DFT results

LuScH2O2Se2 in Pm / HSE06 / ΔE_mix vs. P21/m LuHOSe and P21/m ScHOSe 7.331 meV atom⁻¹